DFT results

[HSE06] HfNiGe₂ (P4/nmm), (100)-oriented surface, 5.7 Å film: DOS near EF (about ±0.2 eV) = 0.412 states/eV per atom